First-principles data

Formula  Space group  Case  Method  a-axis length [Å]  Lattice parameter c [Å]  Volumetric mass density [g/cm^3]  Mean nearest-neighbour distance [Å]  Average Mo-site bond length (8 nearest neighbors) [Å]
trigonal MoCoNiSi6  P3m1  4.5 GPa  PBEsol  3.650  10.38  5.296  2.287  2.557